DFT results

surface-bound SiCl2 on (210)-oriented HfSi (silicon termination, axial lengths b < c < a); rev-vdW-DF2; closest Cl(ads)–Hf(surf) contact 2.67 Å; closest Si(ads)–Hf(surf) contact 2.56 Å; shortest Si(adsorbate)–Si(surface) bond length 2.91 Å; longest Cl-Si bond length in the adsorbate 2.27 Å